amorphous SiO2 with 4.1 OH/nm², reaction Ru(tmm)(CO)3 → Ru(tmm)(CO)2* + CO (Ru(tmm)(CO)3 = tricarbonyl(trimethylenemethane)ruthenium) at a full inhibitor layer of tris(dimethylamino)(methyl)silane (bound by SiMe(NMe2)3 + H* → SiC5H15N2* + C2H7N; 1.4 per nm²), less one molecule per cell,, A = 1.45 nm² per cell
functional: r²SCAN+rVV10
remark: not checked against measurements; one patch of a glass that a learned potential made; the slab has a lower form
energy of the adsorbed products relative to the separated reactants: 0.87 eV
reaction energy between isolated reactants and isolated products: 1.01 eV

bare C54-phase TiSi2(001), surface Ti atom (bonded to 8 Si, and to Cl of the adsorbate; level with the adsorbate-free surface's top heavy atom) beside intact adsorbed SiMe3Cl, at a coverage of 0.64/nm²
functional: PBEsol ΔSCF on r²SCAN+rVV10 geometries
remark: its lab check passed, but had no case like this; the thin slab distorts; the surface is metastable, as it has a lower form; its calibration, in a metal, may not carry over; at best metastable, as a reacted form is lower
binding energy Eb of the titanium 2p3/2 level with respect to the Fermi energy after calibration to one experimental line: 453.88 eV

hydroxylated (0001) surface of wurtzite ZnO with 5.6 bridging OH groups per nm², band of the rock of CH3 bonded to Si (mixed with the antisymmetric Si-C stretch of CH3 bonded to Si; the 3rd highest in wavenumber of 3 such; 2 modes per cell) at the reacting site after the step O-H* + SiMe3(NMe2) → O-SiMe3* + HNMe2, in-plane cell area of 1.1 nm²
functional: DFT-PBEsol
remark: such values missed their lab check in r2SCAN+rVV10; the slab has an unscreened polarization field; the product may have lower forms
intensity-weighted centroid of the harmonic frequencies: 634 cm⁻¹

ε-TaN(10-11) surface reaction Ta(NH)Cl2(ad) + H(ad) → Ta(NH)Cl(ad) + HCl(ad) (N termination)
functional: harmonic transition-state theory on optB88-vdW//rev-vdW-DF2
remark: the same calculation in rev-vdW-DF2 missed its lab check on barriers; a lower path, on which other bonds change too, may exist; the barrier may be far too high, as the path may not begin at the reactant's lowest pose; the saddle is mainly another motion than the bond's breaking; a reactant or product has no intact minimum
log₁₀(k1/s⁻¹), forward step, per site with θ = 1 for each adsorbed reactant, T = 200 °C: -25.0
log₁₀(k1/s⁻¹), forward step, per site with θ = 1 for each adsorbed reactant, T = 300 °C: -18.1
log₁₀(k1/s⁻¹), forward step, per site with θ = 1 for each adsorbed reactant, T = 400 °C: -13.2

bare Ru(0001), RuO4 adsorbed on a full inhibitor layer of C6H6 (bound by C6H6 → C6H6*; 2.5 per nm²), 1.57 nm² cell, gas at 10 Pa
functional: transition-state theory on optB88-vdW//r²SCAN+rVV10
remark: not checked against measurements; with estimated vibrations
base-10 logarithm of the equilibrium fractional coverage of the intact adsorbate at 250 °C, without reactions: 0.0

RhF dissociation step (RhF(a) → Rh(a) + F(a)) on Rh(111) with an existing nitrogen adlayer of 6.0 atoms/nm², in-plane cell area 1.01 nm²
functional: RPBE//rev-vdW-DF2
remark: this method puts whole depositions too far uphill; the layer has a lower arrangement that the search missed
energy of reaction with all species adsorbed separately: 0.56 eV

Ta2C [#164], cobalt diffusion via vacancies, Ta sublattice, paired with V_Ta, rich limits at the elemental references or the onset of spontaneous vacancy formation, other compounds not considered
functional: RPBE on r²SCAN geometries
remark: the same calculation in r2SCAN missed its lab check; diffusion in real samples may be far faster
activation energy of diffusion with equilibrium vacancies, Ta-rich: 7.34 eV
activation energy of diffusion with equilibrium vacancies, C-rich: 6.35 eV

amorphous-phase HfSiO4, reaction Hf-O + HCl → Hf-Cl + H-O of one molecule with one Hf-O bond, at one 2.24 Å bond picked as typical, with the attacked Hf bonded to 6 O, and the leaving O to 1 Si and 2 Hf at angles of 104° and 127° to the bond, in the product
functional: r²SCAN+rVV10
remark: a learned potential made the glass; other bonds change too; the molecule splits at another bond first; the attacked bond doesn't fully break
Bader atomic charge Q of the attacked hafnium centre: 2.60 e
net Bader charge on the departing O: -1.48 e
atoms-in-molecules (AIM) net charge of the molecule's chlorine: -0.65 e
net Bader charge on the transferring H: 0.69 e

InGaZnO4 with an amorphous structure, In atom (bonded to 5 O; 3.18 Å from the defect) at interstitial H (charge +1; as a hydroxyl; nearest metals Ga at 2.5 Å, Zn at 2.6 Å, Zn at 2.7 Å, In at 2.7 Å and Zn at 3.1 Å)
functional: DFT-r2SCAN
remark: not checked against measurements; a learned potential made the glass; without the cell's charged background, about 0.2 eV higher per unit of positive charge; with the core hole its sign may differ
initial-state In 1s binding energy relative to the average for indium in the defect-free film: -0.39 eV
In 1s BE shift (initial state only, same atom, defective minus pristine): -0.05 eV

sapphire (Al2O3), Cl_{O}-C_{O} complex, charge +1, atom: Cl with 1 C at 1.99 Å, 3 Al at 2.16 to 2.27 Å and 1 O at 2.58 Å, part of the defect
functional: r²SCAN ΔSCF
remark: such values missed their lab check, which had only other elements
ΔEB(Cl 2p) relative to Cl_O (q = +1): 0.48 eV
Cl 2p BE shift due to initial-state effects, relative to the Cl-on-O defect at q = +1: 1.00 eV
Cl 2p XPS shift due to final-state effects (referenced to chlorine substituting for oxygen in the +1 charge state): -0.52 eV

non-crystalline In–Ga–Zn oxide with [In]:[Ga]:[Zn] = 2:2:1, In atom (neighbours O at 2.05, 2.11, 2.20, 2.22, 2.31 and 2.31 Å; nearest metal Ga at 2.94 Å), quenched structure 2, no defects
functional: HSE06 ΔSCF on r²SCAN geometries
remark: not checked against measurements; a learned potential made the glass
ΔBE(In 3d) relative to the In mean in the defect-free film: -0.42 eV

H-adsorbed NiSi(010) (21.3 atoms/nm² on the bare surface, Pnma setting with b shortest), surface area of 1.13 nm² per cell
functional: r²SCAN+rVV10
remark: a rebuilt layer, which a real surface needn't reach; the starting surface has a lower form
work function: 4.66 eV
ΔWF vs. unmodified surface: -0.12 eV

MnP-type NiSi(010) / rock-salt TiN(001) junction, stack given from the bottom upwards, 5:16 matched surface cells, coherency strain up to 2.4%, azimuthal misorientation 3° between successive crystals' close-packed rows
functional: DFT-r2SCAN
remark: this method missed its lab check; an idealized interface; a lower structure may exist
work of adhesion between NiSi (bottom) and TiN (top): 1.25 J/m2

Si [#227], substitutional Sb solute on the Si site at a coherent (111) twin boundary, q = 0, with its own carrier (heavy-doping limit), referenced to the same site in the bulk
functional: r²SCAN (VASP)
remark: not checked against measurements
site energy at 1.2 Å from the fault center (hexagonal stacking): -0.049 eV
E_seg (cubic stacking, 2.0 Å from the fault midplane): -0.026 eV
E_seg (cubic stacking, 4.3 Å from the fault midplane): 0.008 eV
E_seg (cubic stacking, 5.1 Å from the fault midplane): 0.000 eV
E_seg (cubic stacking, 7.5 Å from the fault midplane): 0.002 eV

β-Si3N4(0001) with 6.0 OH and 6.0 NH per nm², carrying the product of O-H* + MoO2(acac)2 → O-MoO2(acac)* + Hacac, reaction MoO2(acac)* + H2 → MoHO(OH)(acac)*, A = 1.50 nm² per cell
functional: r²SCAN+rVV10
remark: the slab has a lower form
Bader charge on the reacting Mo atom in the transition state: 2.69 e
Bader charge on the reacting O atom in the transition state: -0.90 e

polar orthorhombic (Pca21) ZrO2 with La on 6.25% of the cation sites, Gd on 6.25% of the cation sites and compensating vacancies on 3.12% of the O sites, stress-free, one quasi-random Zr28La2Gd2O62 cell, single domain, axis 1 the long one and 3 along the polarization as counted from fluorite
functional: DFT-HSE06
remark: not checked against measurements; the polar phase is strongly distorted; uncertain, as one strain is very soft
piezoelectric modulus d31: 2.8 pm/V
piezoelectric modulus d32: -3.0 pm/V
piezoelectric modulus d15: 2.8 pm/V
piezoelectric modulus d24: 15.0 pm/V

amorphous-phase ZrO2, reaction Zr-O + H2O → Zr-OH + H-O of one molecule with one Zr-O bond, at one Zr–O–Zr linkage of 146°, 1.96 Å breaking bond selected for a low-energy final state, target Zr bonded to 6 O, leaving O to 2 Zr
functional: r²SCAN+rVV10
remark: this method missed its lab check on reaction energies; a learned potential made the glass; other bonds change too; the search is unsure in glasses with a metal; the attacked bond doesn't fully break
energy of the product minus that of the free molecule plus the empty glass: -1.26 eV

isolated neutral As–Ir atom pair, lowest-lying state found, central collision (b = 0), energy in the centre-of-mass frame
functional: scalar-relativistic PBE0
remark: not checked against measurements
distance of closest approach r0 at E = 1000 eV: 0.676 Å
distance of closest approach r0 at E = 3000 eV: 0.501 Å

gas-phase reaction MoF5(NHMe) → MoF5 + NHMe
functional: ωB97M-V//PBE0-D3(BJ)
remark: not checked against measurements; unsure, as CCSD(T) disagrees
BDE_298: 195.1 kJ/mol
reaction Gibbs free energy at 298 K and 1 bar: 137 kJ/mol
reaction Gibbs free energy at 500 K and 1 bar: 97 kJ/mol
reaction Gibbs free energy at 700 K and 1 bar: 58 kJ/mol

the gas-phase dissociative ionization e⁻ + ZrCpF3 → ZrCpF2⁺ + F + 2 e⁻
functional: ωB97M-V//ωB97X-D3(BJ)
remark: not checked against measurements
reaction threshold energy from thermochemistry at 0 K: 13.20 eV

gas-phase reaction AuF → Au + F
functional: r²SCAN-D4//PBE0-D3(BJ)
remark: not checked against measurements
BDE_298: 307.7 kJ/mol

amorphous In-Ga-Zn oxide (In:Ga:Zn = 1:1:4), 12 Ga atoms, defect-free, quenched sample 2
functional: DFT-r2SCAN
remark: not checked against measurements; a learned potential made the glass
standard deviation of the initial-state Ga 1s core-level shift across atoms: 0.26 eV
minimum minus mean Ga 1s binding energy in the initial-state approximation: -0.32 eV
most positive initial-state Ga 1s chemical shift from the average binding energy of these gallium atoms: 0.52 eV

gas-phase dissociation GaMe(vinyl)⁻ → Ga(vinyl)⁻ + CH3
functional: ωB97M-V//ωB97X-D3(BJ)
remark: not checked against measurements
0 K dissociation energy: 2.51 eV

[Ru(C2H7NO)2(H2O)2]³⁺(aq), octahedral, doublet, ligand bound by 2 alcohol OH and 2 amine N, protonated at coordinated alcohol O ×2; ligand, in any protonation state: ethanolamine
functional: ωB97M-V/SMD//B3LYP-D4 with no outer waters
lowest Wiberg bond order from Ru to the ligand's alcohol OH: 0.28
highest Wiberg bond order from Ru to the ligand's alcohol OH: 0.42
lowest Wiberg bond order from Ru to the ligand's amine N: 0.49
highest Wiberg bond order from Ru to the ligand's amine N: 0.51
smallest Ru–O(water) Wiberg bond index (WBI): 0.32
largest Wiberg index between ruthenium and any aqua ligand: 0.40

fluorine substituting for oxygen in amorphous indium gallium zinc oxide (In:Ga:Zn = 3:2:1), at an O site with original Ga–O bonds of 1.88 and 1.89 Å and In–O bonds of 2.25 and 2.29 Å, EF at the CBM, referenced to ½F2 and ½O2
functional: HSE06 (relaxed in HSE06)
remark: a learned potential made the glass; not checked against measurements; one site in one model; includes a lasting rearrangement of the glass
E^f (q = -1): 0.75 eV

wurtzite GaN with Mg on 12.5% of the cation sites and Zr on 12.5% of the cation sites, stress-free, one quasi-random Ga36Mg6Zr6N48 cell
functional: DFT-PBEsol
remark: not checked against measurements
longitudinal acoustic velocity along c (open circuit): 6.99 km s⁻¹

Cu on Zr's site in amorphous Cu50Zr50, mean over sites
functional: PBEsol on r²SCAN geometries
remark: not checked against measurements; a learned potential made the glass; only 1 site gave a value
E_f of the substitutional defect relative to bulk Cu and bulk Zr: 0.54 eV

gaseous ZrCl3(NH2), name: amidotrichlorozirconium
functional: binary-encounter-Bethe (BEB) theory on Hartree-Fock orbitals with an ωB97M-V threshold
remark: not checked against measurements; Hartree-Fock's electronic state may differ from DFT's
peak value of the total electron ionisation cross-section Q_ion: 15.1 Å²
electron energy at the peak of the ionisation cross section: 74 eV

WC [P-6m2], free-standing 2.98 nm thick (0001) film, 21 atomic layers, both faces W-terminated, 300 K, current along [11-20]
functional: DFT-r2SCAN
remark: not checked against measurements
conductance per unit width in the ballistic limit: 11.7 G₀/nm
Sharvin conductance per unit cross section GSh/A: 0.305 ×10¹⁵ S/m²
(G_bal/A)/(G_bal/A)_bulk: 1.15
conductivity ratio σ/σ_bulk assuming equal, constant relaxation times: 1.10

amorphous-phase Si4O5N2, one H2O molecule
functional: r²SCAN+rVV10
remark: not checked against measurements; a learned potential made the glass; for the intact gas, which may also react with the glass
energy of solution at the energetically preferred site (w.r.t. the free gas, negative means bound, median of 5 model cells): -0.70 eV
incorporation energy with zero-point correction at the most stable site (from the free gas, negative if exothermic, median over 5 cells): -0.60 eV

gas-phase reaction SiCl3(CH2CH2CH3) + SiH3OSiOSiH3 → SiCl(OSiH3)2(SiCl2(CH2CH2CH3)), second reactant: a molecular model of a twofold Si, which is a silylene; surface modeled: silica
functional: transition-state theory with Eckart tunneling on ωB97M-V//ωB97X-D3(BJ)
remark: not checked against measurements
log10 k_HPL at 100 °C (k in cm³/molecule/s): -23.8
log10 k_HPL at 200 °C (k in cm³/molecule/s): -22.1
log10 k_HPL at 300 °C (k in cm³/molecule/s): -21.0
log10 k_HPL at 400 °C (k in cm³/molecule/s): -20.2

Ruddlesden-Popper Sr5Ti4O13, (001) film at 0% biaxial strain, space group Ccce, the ideal Ruddlesden-Popper cell's axes a ≤ b, single domain at 0 K and fixed strain
functional: DFT (LDA)
remark: the same calculation in r2SCAN+rVV10 missed its lab check; functionals disagree on whether it's polar
average static dielectric constant: 207
static relative permittivity along the film normal: 44.3
zero-frequency relative permittivity along a: 288
static relative permittivity along the b axis: 288
total (ionic + electronic) dielectric constant in the c direction: 44.3